First-principles data

* non-crystalline In–Ga–Zn oxide with [In]:[Ga]:[Zn] = 1:3:2, O atom (bonded to 1 In and 2 Ga; 2.84 Å from the defect) at an O vacancy (charge 0; the missing O was bonded to 1 In and 2 Ga; nearest metals Ga at 1.6 Å, Ga at 1.8 Å, In at 2.5 Å, Ga at 3.0 Å and Zn at 3.2 Å): r²SCAN (remark: not checked against measurements; a learned potential made the glass; with the core hole its sign may differ) initial-state O 1s core-level binding energy shift relative to the O average in the defect-free film -0.26 eV, ΔE<sub>B</sub>(O 1s, initial state) with respect to the same site in the defect-free cell 0.03 eV